ordered CaGe0.5Si0.5 in #11 was studied in r²SCAN, where its mean Bader basin volume (Ca) equals 15.1 Å³, its mean Bader basin volume (Ge) equals 33.6 Å³ and its mean Bader basin volume (Si) equals 32.8 Å³.

Within r²SCAN, Y6AgS4 in Cmcm is found to have a mean Bader basin volume (Ag) of 40.4 Å³, a mean Bader basin volume (Y) of 17.8 Å³ and a mean Bader basin volume (S) of 27.0 Å³.

Cr3Co3B4 in #38 was studied in r²SCAN, where its mean Bader basin volume (Cr) equals 8.5 Å³, its mean Bader basin volume (Co) equals 9.9 Å³ and its mean Bader basin volume (B) equals 7.9 Å³.

Within r²SCAN, Sc3Zr2In4 in #12 is found to have a mean Bader basin volume (Sc) of 13.7 Å³, a mean Bader basin volume (Zr) of 21.7 Å³ and a mean Bader basin volume (In) of 29.7 Å³.

SrMgRh2Ga2 in #164 was studied in r²SCAN, where its mean Bader basin volume (Sr) equals 20.5 Å³, its mean Bader basin volume (Mg) equals 5.5 Å³, its mean Bader basin volume (Rh) equals 25.8 Å³ and its mean Bader basin volume (Ga) equals 20.3 Å³.

Cs3Pb2CdBr9 in #164 was studied in r2SCAN+rVV10, where its mean Bader basin volume (Cs) equals 43.3 Å³, its mean Bader basin volume (Pb) equals 23.6 Å³, its mean Bader basin volume (Cd) equals 16.5 Å³ and its mean Bader basin volume (Br) equals 41.4 Å³.

Within r²SCAN, MnIr2Al8 in #71 is found to have a mean Bader basin volume (Mn) of 18.0 Å³, a mean Bader basin volume (Ir) of 37.7 Å³ and a mean Bader basin volume (Al) of 8.7 Å³.

Within r²SCAN, Mg6AgAl2 in P-62m is found to have a mean Bader basin volume (Mg) of 7.9 Å³, a mean Bader basin volume (Ag) of 44.4 Å³ and a mean Bader basin volume (Al) of 44.4 Å³.

VMnB2 in #62 was studied in r²SCAN, where its mean Bader basin volume (V) equals 8.8 Å³, its mean Bader basin volume (Mn) equals 9.8 Å³ and its mean Bader basin volume (B) equals 8.4 Å³.

SeI2Cl in P1 was studied in r2SCAN+rVV10, where its mean Bader basin volume (Se) equals 26.9 Å³, its mean Bader basin volume (I) equals 44.9 Å³ and its mean Bader basin volume (Cl) equals 31.3 Å³.

Within r2SCAN+U, Na4AgCu3F12 in #204 is found to have a mean Bader basin volume (Na) of 7.3 Å³, a mean Bader basin volume (Ag) of 21.3 Å³, a mean Bader basin volume (Cu) of 10.6 Å³ and a mean Bader basin volume (F) of 14.1 Å³.

Within r²SCAN, UPu2S4 in Pbam is found to have a mean Bader basin volume (U) of 20.6 Å³, a mean Bader basin volume (Pu) of 22.1 Å³ and a mean Bader basin volume (S) of 26.8 Å³.

Within r²SCAN, InGa3Bi in #12 is found to have a mean Bader basin volume (In) of 26.7 Å³, a mean Bader basin volume (Ga) of 19.7 Å³ and a mean Bader basin volume (Bi) of 33.0 Å³.

PdSbTe4 in #10 was studied in r2SCAN+rVV10, where its mean Bader basin volume (Pd) equals 18.7 Å³, its mean Bader basin volume (Sb) equals 24.8 Å³ and its mean Bader basin volume (Te) equals 30.7 Å³.

Ba4Nb2WO12 in #160 was studied in r²SCAN, where its mean Bader basin volume (Ba) equals 21.7 Å³, its mean Bader basin volume (Nb) equals 9.2 Å³, its mean Bader basin volume (W) equals 8.9 Å³ and its mean Bader basin volume (O) equals 13.2 Å³.

Within r²SCAN, Y5Ru2Zn in #140 is found to have a mean Bader basin volume (Y) of 19.0 Å³, a mean Bader basin volume (Ru) of 32.3 Å³ and a mean Bader basin volume (Zn) of 35.6 Å³.

Cs3KAu2O in Immm was studied in r²SCAN, where its mean Bader basin volume (Cs) equals 39.6 Å³, its mean Bader basin volume (K) equals 22.6 Å³, its mean Bader basin volume (Au) equals 52.8 Å³ and its mean Bader basin volume (O) equals 19.5 Å³.

C14H11ClF3N in #2 was studied in r2SCAN+rVV10, where its mean Bader basin volume (C) equals 10.0 Å³, its mean Bader basin volume (H) equals 5.9 Å³, its mean Bader basin volume (N) equals 13.2 Å³, its mean Bader basin volume (Cl) equals 32.9 Å³ and its mean Bader basin volume (F) equals 15.4 Å³.

Within r2SCAN+rVV10, In2PoSe2 in #109 is found to have a mean Bader basin volume (In) of 22.2 Å³, a mean Bader basin volume (Po) of 54.4 Å³ and a mean Bader basin volume (Se) of 35.8 Å³.

Within r²SCAN, CrFe2Ir9 in #123 is found to have a mean Bader basin volume (Cr) of 8.6 Å³, a mean Bader basin volume (Fe) of 9.1 Å³ and a mean Bader basin volume (Ir) of 15.4 Å³.

CaIn3Bi4 in #12 was studied in r2SCAN+rVV10, where its mean Bader basin volume (Ca) equals 15.5 Å³, its mean Bader basin volume (In) equals 27.1 Å³ and its mean Bader basin volume (Bi) equals 34.3 Å³.

Within r2SCAN+rVV10, SrNiSb in P-6m2 is found to have a mean Bader basin volume (Sr) of 19.8 Å³, a mean Bader basin volume (Ni) of 21.1 Å³ and a mean Bader basin volume (Sb) of 34.0 Å³.

Within r²SCAN, MnRhZn4 in #71 is found to have a mean Bader basin volume (Mn) of 12.1 Å³, a mean Bader basin volume (Rh) of 18.1 Å³ and a mean Bader basin volume (Zn) of 13.1 Å³.

Ba10MgMn6O24F2 in #1 was studied in r2SCAN+U, where its mean Bader basin volume (Ba) equals 24.9 Å³, its mean Bader basin volume (Mg) equals 5.1 Å³, its mean Bader basin volume (Mn) equals 8.4 Å³, its mean Bader basin volume (O) equals 16.9 Å³ and its mean Bader basin volume (F) equals 18.0 Å³.